the reaction CH3C(O)CHCHCHCH* → CH3C(O)CHCHCHC* + H* on Ru(0001) by RPBE//rev-vdW-DF2 (remark: not checked against measurements) -> reaction energy with each species adsorbed separately -0.31 eV